We ran r2SCAN+U+rVV10 on orthorhombic WSeF2 [No. 67] and found that its cell volume per atom is 17.5 Å^3/atom. We ran r2SCAN+rVV10 on orthorhombic Nb2RhO7 [No. 62] and found that its largest atomic magnetic moment is 0.32 μB, its μ0M is 0.00 T and its ferromagnetic stabilization energy relative to the lowest competing magnetic order is -7 meV per magnetic atom. When CuAs3 [I-42d] is calculated with r2SCAN+rVV10, the density is 5.60 g cm⁻³, the E_coh is 3.28 eV/atom and the density of states at the Fermi energy is 0.066 per eV per atom. We ran DFT (r2SCAN) on orthorhombic Mn3Cu2Te4 [No. 60] and found that its largest atomic magnetic moment is 4.42 μB, its μ0M is 0.00 T and its ferromagnetic stabilization energy relative to the lowest competing magnetic order is -97.8 meV per magnetic atom. We ran r2SCAN+rVV10 on monoclinic SiP2N4S [No. 4] and found that its calculated band gap Eg is 2.74 eV. When triclinic Hf2GeO2 [No. 2] is calculated with DFT (r2SCAN), the density is 10.68 g cm⁻³, the E_hull (compound itself excluded from the hull) is 86 meV per atom, the E_coh is 6.93 eV/atom and the density of states at the Fermi energy is 0.12 per eV per atom. We ran DFT (r2SCAN) on tetragonal MoLu2O5 [No. 87] and found that its cell volume per atom is 12.6 Å^3/atom. We ran DFT (r2SCAN) on orthorhombic Hf2CdO5 [No. 63] and found that its bulk elastic modulus is 169 GPa. We ran r2SCAN+rVV10 on monoclinic BiAuO5S [No. 14] and found that its calculated smallest direct band-gap energy Eg,dir is 2.82 eV. We ran DFT (r2SCAN) on cubic SnFe2Sc [No. 225] (non-spin-polarized) and found that its enthalpy of formation is 0.14 eV/atom. We ran r2SCAN+DMFT at 600 K with a fixed double counting, paramagnetic on rhombohedral CuCo2Y [No. 166] (double counting: fixed, bands: r2scan, kelvin: 600) and found that its DMFT gap in the paramagnetic phase is 0.0 eV, its largest PM-state long-lived site magnetic moment along one axis calculated with DMFT is 0.49 μB and its largest equal-time local moment ⟨m_z²⟩^(1/2) from dynamical mean-field theory (DMFT) is 1.45 μB. When the (100) orthorhombic Al2SiO5 surface [No. 36] is calculated with DFT (r2SCAN), the ionization potential is 8.95 eV. When the (111) surface of Mo3Fe2C [P4132] is calculated with DFT (r2SCAN), the specific surface energy is 2.73 J m⁻². We ran DFT (r2SCAN) on MnSb3 [Im-3] and found that its bulk elastic modulus is 41 GPa. We ran DFT (r2SCAN) on the (100) surface of Nb2Mo2O11 [Cm] (remark: may be polar) and found that its specific surface energy is 0.77 J m⁻². We ran hybrid DFT (HSE06) on orthorhombic CsBI4 [No. 62] and found that its calculated band gap Eg is 3.51 eV.